LAK on r2SCAN geometries run on amorphous InGaZnO_x (In/Ga/Zn molar ratio 3/2/1), O atom (bonded to 2 In, 1 Ga and 1 Zn; to 2 In and 1 Ga without the defect; 2.51 Å from the defect) at interstitial H (charge -1; as H on metal; nearest metals In at 1.9 Å, In at 1.9 Å, Zn at 2.3 Å, In at 2.7 Å and Ga at 3.3 Å) (remark: such values missed their lab check; a learned potential made the glass; usually not the lowest form at this charge) finished: quadrupole coupling C_Q of ¹⁷O = -1.45 MHz